compound; system; functional; remark; infrared band strength per cell for out-of-plane polarisation [km/mol]
(101)-oriented alpha-cristobalite SiO2 with 4.9 Q3 Si-OH surface sites per nm²; "band of the Hf-O stretch of OH bonded to Hf (mixed with the bend of OH bonded to Hf; the 3rd highest in wavenumber of 3 such; 2 modes per cell) at the reacting site before the step Hf-O-H* + ZnEt2 → Hf-O-ZnEt* + C2H6 (earlier: HfCl4 binds at O-H and loses Cl as HCl, then H2O replaces the grafted group's Cl with OH, releasing HCl (three times)), in-plane cell area of 1.6 nm²"; DFT (PBEsol); not checked against measurements; 2.2